Simulation summary

vdW-DF-C09 run on Mo-Fe compound MoFe7 (P-6m2, No. 187) (remark: doubtful: it includes the strain energy of another functional's geometry) finished: heat of formation = 0.01 eV per atom
HSE06+BSE run on B3 magnesium selenide, +3% (001) biaxial strain, out-of-plane dimension fixed finished: median of the optical transition energies = 5.071 eV
DFT-PBEsol run on ordered Cd0.5Hg0.5Se (P4/mmm, No. 123) finished: Debye characteristic temperature from elastic data = 208.1 K
OFR2 run on chalcopyrite lithium indium sulfide (I-42d, No. 122) (remark: doubtful: it includes the strain energy of another functional's geometry) finished: heat of formation = -1.05 eV per atom
DFT (r2SCAN) run on Ta-W-Ti compound Ta3W3Ti2 (Immm, No. 71), under 12 GPa pressure finished: maximum first-shell bond length around titanium = 3.241 Å, volume change = -5.124 %
hybrid DFT (HSE06) run on U2PtC2 (I4/mmm) finished: electronic DOS in a window of about ±0.2 eV centered on the Fermi energy = 0.412 states/eV per atom, spin polarization around the Fermi energy = 59.84 %, largest single-site spin moment (m_max) = 1.569 μ_B
vdW-DF-C09 run on Ni4AuIn (C2/m), at 7.5 GPa finished: average volume per atom = 12.6 Å³/atom
DFT (r2SCAN) run on PdPt3In4 (Im-3m), -0.75% uniaxial strain along [110] finished: mass per unit volume = 13.58 g/cm^3, average distance from each atom to its closest neighbor = 2.832 Å, shortest In nearest-neighbour distance = 2.832 Å, maximum first-shell bond length around indium = 2.844 Å, mean transverse strain ε_trans = 0.304 %
PBEsol+SOC run on Cu2MnTiS4 (Fmm2) finished: largest single-site spin moment (m_max) = 3.948 μ_B, highest atom-resolved orbital moment m_L in absolute value = 0.004 μ_B
mBEEF run on Ca2Co3As4 (P4mm) finished: electronic DOS in a window of about ±0.2 eV centered on the Fermi energy = 0.442 states/eV per atom, spin polarization around the Fermi energy = 1.09 %, largest single-site spin moment (m_max) = 0.667 μ_B
DFT (r2SCAN) run on zinc titanium chloride ZnTiCl6 (Fm-3m, No. 225) finished: bulk modulus = 46 GPa
DFT (r2SCAN) run on In6GaP4As3 (R3m) finished: hole effective mass (harmonic mean over directions) = 0.111 m_e
r2SCAN+D3(BJ)-ATM+SOC run on lanthanum gold germanide LaAu4Ge3 (P4/mmm, No. 123) finished: electronic DOS in a window of about ±0.2 eV centered on the Fermi energy = 0.375 states/eV per atom
HSE12 run on C6H3F3 (C2/c), at 6 GPa finished: electron effective mass = 2.58 m_e
HSE06+D3 run on bismuth diselenide (C2/m, No. 12) finished: lattice parameter a = 16.67 Å, lattice parameter b = 4.159 Å, c = 12.16 Å, mass per unit volume = 7.290 g/cm^3, average distance from each atom to its closest neighbor = 2.586 Å, angle between the a and c axes of the conventional cell = 127.6 deg
DFT-PBEsol run on lithium uranate (Cmmm, No. 65) finished: lowest Γ-point phonon frequency excluding acoustic modes (imaginary reported as negative) = -96.20 1/cm, average ε_∞ = 3.926, isotropically averaged refractive index n(λ → ∞) = 1.982